Computed values

NaCl-type Al0.67Sc0.33N with hafnium substituting for 8.33% of the cations and carbon for 8.33% of the anions, stress-free, one quasi-random Al28Sc16Hf4C4N44 cell; DFT (PBEsol) (remark: not checked against measurements); a lattice parameter 4.276 Å